Simulation summary

Within PBEsol, a neutral vacancy on the In sublattice (V_{In}) in Ti5In (P-62m, No. 189) (supercell of 36 atoms) is found to have a density of states within about 0.4 eV of the Fermi level of 1.271 states/eV per atom.
Within r2SCAN+rVV10, the (10-11) surface of Ta4Mo (R-3m) (11.5 Å film) is found to have a density of states within about 0.2 eV of the Fermi level of 0.973 states/eV per atom.
Hg3ZnSe4 (I-42m) was studied in GAM (remark: doubtful: it includes the strain energy of another functional's geometry), where its energy of formation equals -0.14 eV/atom.
Within r²SCAN, a Bi-on-Po substitution (Bi_{Po}) in Cs2PoI6 (Fm-3m, No. 225) (1 out of 4) is found to have a substitution energy of 0.09 eV.
Within r2SCAN+SOC, a neutral Sb antisite on the Nb site (Sb_{Nb}) (site 2 of 5) in TaNb12Sb3 (Pmmm, No. 47) (32-atom simulation cell, with respect to the elemental phases) (remark: doubtful: it includes the strain energy of another functional's geometry) is found to have a defect formation energy of 1.99 eV.
Within r2SCAN+SOC, a (110)-oriented CaAuGa surface (C2/m, No. 12) (7.8 Å thin film) is found to have a calculated band gap of 0.00 eV.
VPdAu (C2/c, No. 15) was studied in PBEsol, where its lattice constant a equals 4.742 Å, its lattice constant b equals 8.237 Å, its lattice constant c equals 4.748 Å, its density equals 13.43 g/cm³, its mean distance to the nearest neighbour equals 2.692 Å and its mean distance from Au to its 12 nearest neighbours equals 2.749 Å.
Within PBEsol, Ag4Ge2S4TeSe (Cm, No. 8) is found to have a mean electron mass of 0.07 m_e.
Within PBEsol, LaFe2AsN (Cmcm, No. 63) is found to have a density of states within about 0.4 eV of the Fermi level of 0.713 states/eV per atom, a shear modulus (Hill average) of 89.90 GPa, a Young's modulus (Hill average) of 229.4 GPa, a Poisson's ratio (Hill average) of 0.276, a longitudinal speed of sound in a polycrystal of 5.992 km/s and a transverse speed of sound in a polycrystal of 3.335 km/s.
a (110)-oriented MnPd4 surface (I4/m, No. 87) (12.9 Å thin film) was studied in PBEsol+DMFT (remark: not the ground state), where its largest lasting moment of a d shell in the paramagnet equals 4.183 μB and its largest instantaneous moment of a d shell equals 4.250 μB.
Within r²SCAN, ScInF4 (C2/c, No. 15) is found to have a calculated widest gap near the Fermi level of 2.973 eV and a calculated gap between filled and empty levels of 2.973 eV.
A neutral Ru vacancy in Zr2RuGa8 (P4/mmm) (44-atom cell) was studied in HSE06, where its density of states within about 0.4 eV of the Fermi level equals 0.329 states/eV per atom.
SrLaCu2Sb2 (P-3m1) was studied in LDA, where its density of states within about 0.2 eV of the Fermi level equals 0.386 states/eV per atom.
Within BEEF-vdW, an In-on-Ta substitution (In_{Ta}) (site 1 of 2) in 4Hb-TaSe2 (P63/mmc, No. 194) (1 out of 16) (remark: doubtful: the cells may differ in a second way, such as a distortion that only some of them made, so their differences needn't come from the stated change) is found to have a density of states within about 0.4 eV of the Fermi level of 0.532 states/eV per atom.
Within HSE03, a (010)-oriented WCrO4 surface (Cmmm, No. 65) (6.7 Å thin film) (remark: not the ground state; doubtful: this k-mesh is coarse for a metal) is found to have a work function of 5.09 eV.
Sn4GeC3 (P-43m, No. 215) was studied in AM05 (remark: doubtful: it includes the strain energy of another functional's geometry), where its energy of mixing from SnC and SnGe in the F-43m structure equals 218.3 meV/atom.
Nb4Mn6SiGe (P-3m1, No. 164) was studied in PET-OMat-S (machine-learned potential), where its energy of formation equals -0.37 eV/atom.
Within r²SCAN, CdCa4O5 (C2/m, No. 12) (remark: doubtful) is found to have a hole mass (harmonic mean over directions) of 1.840 m_e.
Within PET-OMat-S (machine-learned potential), a neutral Al-on-Ta antisite in Ta2Zn3Al3 (Pmmm) (32-atom cell, from the pure elements) is found to have a defect formation energy of 1.13 eV.
MgW2O6 (Pmn21, No. 31) was studied in r2SCAN+SOC, where its density of states within about 0.4 eV of the Fermi level equals 0.322 states/eV per atom.
Within SevenNet-l3i5 (machine-learned potential), a neutral As vacancy (site 5 of 7) in In4Al4PAs7 (R3m) (48-atom cell, from the pure elements) is found to have a defect formation energy of 1.74 eV.
Within r²SCAN, a Ru-on-As substitution (Ru_{As}) in InAsS4 (I-4, No. 82) (1 out of 5) is found to have a lattice constant a of 5.777 Å, a lattice constant c of 9.472 Å, a mean distance from the doped site to its 4 nearest neighbours of 2.176 Å and a change in volume per atom of 0.037 %.
A neutral vacancy on the Si sublattice (V_{Si}) (site 5 of 6) in Si2CGe (Pmm2, No. 25) (supercell of 48 atoms) was studied in GFN1-xTB (tight binding), where its density of states within about 0.4 eV of the Fermi level equals 0.128 states/eV per atom.
A sheet of YHBrI (P63mc) (2 layers) was studied in rVV10, where its calculated smallest direct gap equals 3.126 eV.